Calculated properties

Task: estimate the HSE result for AgCsCl2 [No. 63].
Answer: theoretical Eg 3.77 eV
As measured, AgCsCl2 (Cmcm) has an optical gap of 4.38 eV (powder, indirect, microcrystals grown with NaCl additive (Na/Ag = 0.5), Tauc plot).

Q: What does r²SCAN give for W2HfN [No. 139]?
A: The volumetric mass density is 16.79 g/cc, the cohesive energy is 7.72 eV/atom and the DOS at the Fermi level is 0.378 per eV per atom.